First-principles data

PET-MAD-S 1.6+D3(BJ) (machine-learned potential) run on GeSi2N4 (P21/m), (010) surface, 4.4 Å film finished: E_surf = 3.04 J/m2